First-principles data

D03 Fe3Ga, (110) surface plane, t_film = 8.0 Å / DFT (PBEsol) / mean NN distance 2.427 Å / film thickness measured between the outermost atomic centers 6.626 Å / minimum interatomic distance 2.383 Å